With r2SCAN+U, we obtain for monoclinic SrCrP2O7 (space group P2_1/c) an average Bader volume of Sr of 17.0 Å^3, an average Bader volume of Cr of 11.4 Å^3, an average Bader volume of P of 2.8 Å^3 and an average Bader volume of O of 15.3 Å^3.

With r2SCAN+U, we obtain for orthorhombic nickel titanium oxide (NiTi2O5) (space group Cmcm) an average Bader volume of Ni of 9.4 Å^3, an average Bader volume of Ti of 7.0 Å^3 and an average Bader volume of O of 13.4 Å^3.

Calculations on Nb2MoIr (space group P4/mmm) with r2SCAN yield a per-atom electron population of the occupied Nb(4d) states of 4.1, an occupied Nb 4d band centre relative to EF of -3.04 eV, a per-atom electron population of the occupied Mo(4d) states of 5.3, an occupied Mo 4d band centre relative to EF of -2.50 eV, a per-atom electron population of the occupied Ir(5d) states of 7.9 and an occupied Ir 5d band centre relative to EF of -3.71 eV.

With r2SCAN, we obtain for trigonal SrGeWO6 (space group P312) a ΔEf of -2.44 eV atom⁻¹.